First-principles data

compound	space group	system	theory	remark	result
triclinic Hg3Zn4Te7	P1, triclinic	-	r2SCAN	-	lattice constant a 4.450 Å; lattice constant b 9.999 Å; lattice constant c 10.91 Å
cubic Zr3InB	Pm-3m, cubic	-	r2SCAN	-	density of states within about 0.4 eV of the Fermi level 0.519 states/eV per atom
triclinic TaMo3	P-1, triclinic	W_Mo defect (site 3 of 4), site fraction 1/24	r2SCAN	-	lattice constant a 3.186 Å; lattice constant b 4.496 Å; lattice constant c 9.426 Å; mean distance from the doped site to its 8 nearest neighbours 2.754 Å; change in volume per atom 0.058 %
SrAu6Ga4	P-6m2	Sn substituting for Ga (9-fold site), 1 in 12	TM	doubtful: it includes the strain energy of another functional's geometry	substitution energy 0.25 eV
monoclinic Pb3Zn2S5	C2/m, monoclinic	(010) facet, 6.1 Å thin film	HSEsol+SOC	doubtful: it includes the strain energy of another functional's geometry	surface energy 0.42 J/m2
orthorhombic ordered Ga0.375Al0.625P0.625Sb0.375	Pmm2, orthorhombic	B_Al defect (site 2 of 5), site fraction 1/10	PBEsol+D3(BJ)	doubtful: it includes the strain energy of another functional's geometry	substitution energy 1.38 eV
tetragonal Zr2NiCu3Si4	P-4m2, tetragonal	Pd_Cu defect (site 1 of 3), site fraction 1/12	HSE06	-	density of states within about 0.4 eV of the Fermi level 0.219 states/eV per atom
RbLiBr2	Immm	(001) surface, 7.7 Å film	PBEsol	-	electron affinity 2.26 eV